Formula	Symmetry	Case	Theory	Result
Ce6TiSi2S14	No. 143	-	r2SCAN meta-GGA	electron mass (in the ab plane) 4.1 m_e; electron mass (along c) 2.7 m_e
PdCu2Zn5	No. 139	-	r2SCAN meta-GGA	resistivity times mean free path along worst axis 10.0 ×10⁻¹⁶ Ω m²
La3Co2Al3	No. 12	-	r2SCAN meta-GGA	permittivity at 633 nm (ε1) 1.3; permittivity at 633 nm (ε2) 24
Mo3Rh5	No. 65	-	r2SCAN meta-GGA	states at the Fermi level 0.77 per eV per atom
La3Mg7Ir4	No. 12	iridium-193 Mössbauer spectra	r2SCAN meta-GGA	mean isomer shift against Ir metal 1.80 mm/s
MnFe3Al	No. 14	-	r2SCAN meta-GGA	states at the Fermi level 0.56 per eV per atom
Mg3MnTe4	No. 115	-	r2SCAN meta-GGA	Neel temperature 74 K; mean field temperature 183 K; Curie Weiss temperature -184 K; magnon bandwidth 20 meV; fastest magnon speed 9.3 km/s
CrSnS3	No. 148	-	r²SCAN+rVV10	magnetic moment 0.00 μB/atom
SrAgScSe2S	No. 63	-	r2SCAN meta-GGA	electrons per atom (filled shells, Ag 4d) 9.7; band centre from the valence band top (filled shells, Ag 4d) -4.19 eV; electrons per atom (filled shells, Sc 3d) 1.6; electrons per atom (filled shells, Se 4p) 5.0; band centre from the valence band top (filled shells, Se 4p) -2.40 eV; electrons per atom (filled shells, S 3p) 5.1
Y3In3PaSe8	No. 166	-	r²SCAN+rVV10	mean Bader charge (Y) 1.94 e; mean Bader charge (In) 0.66 e; mean Bader charge (Pa) 2.08 e; mean Bader charge (Se) -1.23 e
Ti5Zn4Ga	No. 123	-	r2SCAN meta-GGA	formation energy -0.31 eV/atom
LaAu3Zn4	No. 123	-	r2SCAN meta-GGA	electrons per atom (filled shells, La 5d) 2.3; band centre from the Fermi level (filled shells, La 5d) -2.61 eV; electrons per atom (filled shells, La 4f) 0.2; band centre from the Fermi level (filled shells, La 4f) -1.95 eV; electrons per atom (filled shells, Au 5d) 9.7; band centre from the Fermi level (filled shells, Au 5d) -5.10 eV
Sr4CaMg2	R-3m	-	r2SCAN meta-GGA	formation energy 0.03 eV/atom
Ni3Pt2Si2	No. 12	-	r2SCAN meta-GGA	nearest neighbours (Ni–Si) 2.28 Å; nearest neighbours (Pt–Si) 2.44 Å
TlUSe2Cl	No. 11	-	r²SCAN+rVV10	hole mass (along b) 0.91 m_e
MgPd3Pt2	P21/m	-	r2SCAN meta-GGA	interband ε2 (3 eV) 11; interband ε2 (5 eV) 5.0